First-principles data

| Formula | Symmetry | Case | Functional | Remark | Result |
|---|---|---|---|---|---|
| polar orthorhombic (Pca21) HfO2 with Zr on 75% of the cation sites, with the dopants filling adjacent cation planes in turn, normal to the polar phase's a axis | - | stress-free, Zr24Hf8O64 cell, uniform polarization reversal with the polar and spacer layers swapping roles | r²SCAN+rVV10 | this method missed its lab check; another path to the same state is lower; real films switch at far lower fields | intrinsic coercive field from the path's steepest slope (forward) 17.3 MV/cm; intrinsic coercive field from the path's steepest slope (backward) 17.1 MV/cm |
| Zr2InC MAX phase | P63/mmc | r2SCAN structure | r²SCAN + Boltzmann transport with a constant relaxation time | this method missed its lab check on Hall coefficients for a constant mean free path; the mean Hall coefficient's sign depends on the scattering that is assumed; so anisotropic that a polycrystal's value can lie far from the mean | ordinary weak-field Hall coefficient at 295 K (negative if electron-like) (field along a) -4.05 ×10⁻¹⁰ m³/C; ordinary weak-field Hall coefficient at 295 K (negative if electron-like) (field along c) 2.41 ×10⁻¹⁰ m³/C; ordinary weak-field Hall coefficient at 295 K (negative if electron-like) (averaged over directions) -1.90 ×10⁻¹⁰ m³/C |
| L12 Al₃Lu | - | r2SCAN-relaxed structure | LAK + Boltzmann transport with a constant mean free path | the same calculation in r2SCAN missed its lab check | ordinary weak-field Hall coefficient at 295 K (negative if electron-like) -0.579 ×10⁻¹⁰ m³/C |
| Si2CN4 | Aea2 | Sb on Si's site | r²SCAN | - | unpaired electrons (charge +1) 0.0; unpaired electrons (charge 0) 1; unpaired electrons (charge -1) 0.0 |
| the reaction POF3* → PF3* + O* on Ir(111) | - | - | optB88-vdW//rev-vdW-DF2 | the same calculation in rev-vdW-DF2 missed its lab check | activation barrier from the adsorbed reactant 0.02 eV; energy of the transition state relative to the gas-phase reactant -0.41 eV |
| interstitial C near the SiO₂/4H-SiC interfaces on both polar faces | - | depth 0.9 Å in a-SiO₂ from interface 2 with the C face (0001̄) of 4H-SiC, bonding 2O+1Si (charge +1) and 2O+2Si (charge -2) | HSE06 | one site in one model; one charge is only metastable; includes a wider rearrangement of the stack; the defect moves or rebonds away from this site; this method missed its lab check | transition level above valence band of 4H-SiC (+1/0) -0.32 eV; transition level below conduction band of 4H-SiC (+1/0) 3.45 eV; transition level above valence band of amorphous SiO2 (+1/0) 1.99 eV; transition level below conduction band of amorphous SiO2 (+1/0) 5.48 eV |
| slab model of the monoclinic HfO₂ (010) surface (P21/c, free-standing, 5 cation layers) | - | adsorbate-free | one-shot HSE06 on r²SCAN+rVV10 orbitals and geometries | not checked against measurements; it may have no barrier to the lower form; only metastable | surface energy (mean of both faces) 1.79 J/m²; energy relative to the bulk monoclinic (P21/c) phase 588.5 meV per cation |
| splitting of the Si–O linkage of SiF₃-OSi(NH₂)₃ (a molecular model of silicon oxynitride) by the HF₂⁻ anion in aqueous media | - | 3 additional explicit water molecules, 1 M etchant, associative mechanism | PBE0-D3(BJ)/SMD//B3LYP-D4 | this method missed its lab check | Gibbs energy of the seventh transition state relative to the separated reactants (Si-O breaks, 25 °C) -6.5 kJ/mol; Gibbs energy of the product complex relative to the separated reactants (25 °C) -47.1 kJ/mol |
| 1.5% biaxially compressed SiO₂/Si(001) | - | Si atom (bonded to 3 Si at 2.30 to 2.33 Å; 0.0 Å from the defect's centre; 0.9 Å into the Si from the interface) at a Si dangling bond (backed by three Si, a centre of the Pb family) (charge 0; spin moment 1 μB; 0.9 Å into the Si from the interface) in a stack | HSE06 | one small model of the interface | intrinsic-atomic-orbital (IAO) charge of Si (ground state) -0.07 e |
| thermal Al₃Sc ALD on Al₃Sc(111) (Al/Sc termination) with the pulse sequence Sc(Me-amd)3 → AlCl₃ → H₂ | - | doses: 10 Pa for 2 s then 100 Pa for 10 s then 100 Pa for 10 s, with 5 s purges, Me-amd: N,N'-dimethylacetamidinate | a mean-field microkinetic model on RPBE//rev-vdW-DF2 (worse than guessing on published processes) | this model missed its lab check; the precursor already loosens a ligand as it lands; the model has no sink for the precursor's carbon, so any that stays limits growth; saturation is unsure, as dense layers rebuild the surface; etching; that may be false, as this functional puts deposition too far uphill; the amount may depend on the film's assumed reach | net Al growth per cycle (300 °C) -11 atoms/nm²; net Sc growth per cycle (300 °C) -3.8 atoms/nm²; net Al growth per cycle (400 °C) -11 atoms/nm²; net Sc growth per cycle (400 °C) -3.8 atoms/nm² |
| polar orthorhombic Hf₀.₅Zr₀.₅O₂ (space group Pca2_1) with 12.5% of the cations replaced by Y and 12.5% by Ta | - | all stresses relaxed to zero, one SQS model Hf₁₂Zr₁₂Y₄Ta₄O₆₄, homogeneous (not domain-wall) switching with polar and spacer layers swapped | r²SCAN | not checked against measurements | energy of the reversed state relative to the start, with the dopants left in place -8.3 meV per formula unit; spontaneous polarization (half the charge switched along c) 50.1 μC/cm² |
| HCHO on α-quartz SiO₂(0001) with 9.7 geminal silanols per nm² | - | non-dissociative adsorption, θ = 0.70 nm⁻² | r²SCAN+rVV10 | at best metastable, as a reacted form is lower in r2SCAN+rVV10 | net Bader charge on the adsorbate 0.01 e; vacuum level shift on adsorption -0.45 eV |
| amorphous 2:2:1 indium-gallium-zinc oxide | - | O atom (neighbours Ga at 1.85 Å (which has 4 O), Ga at 1.87 Å (5 O), Ga at 2.07 Å (5 O)), melt-quench model no. 3, without defects, 1 eV smearing, energy calibration from the experimental ZnO peak position | r²SCAN with a full core hole | such values missed their lab check; a learned potential made the glass | onset of the O K-edge absorption (where the cross-section reaches 0.25 Mb) 532.56 eV; centroid of the O K-edge absorption (over 528 to 548 eV) 538.60 eV; peak energy of the O K-edge absorption (1st of 4 peaks) 534.8 eV; peak energy of the O K-edge absorption (2nd of 4 peaks) 538.3 eV; peak energy of the O K-edge absorption (3rd of 4 peaks) 540.4 eV; peak energy of the O K-edge absorption (4th of 4 peaks) 545.7 eV |
| polar orthorhombic (Pca2_1) HfO₂, Al on 6.25% of cation sites, compensating O vacancies on 1.56% of O sites, uncompensated O vacancies on 3.12% of O sites | - | zero stress, single Hf₃₀Al₂O₆₁ SQS, single domain, axis 1 ∥ long axis, axis 3 ∥ P (fluorite reference) | HSE06 | not checked against measurements | elastic constant C44 85 GPa; elastic constant C55 72 GPa; elastic constant C66 111 GPa |
| wurtzite GaN with Sc on 33.3% of the cation sites | - | (0001) film at +3% biaxial strain, one quasi-random Ga32Sc16N48 cell | r²SCAN+rVV10 | this method missed its lab check | optical permittivity perpendicular to c 5.93; optical permittivity along c 6.07 |
| Te-doped Si₃Ge (P-4m2, 1.5×10²¹ cm⁻³, 4.17% of Si sites substituted) | - | ordered alloy, periodic array of neutral dopants, site beside 2 Si and 2 Ge, at the undoped r2SCAN lattice, site symmetry mm2, no spin-orbit coupling | TASK on r²SCAN geometries | the same calculation in HSE06 missed its lab check; another form is close in energy, and other methods may prefer it | calculated change in the band gap (undoped host with as many electrons in jellium) -0.074 eV |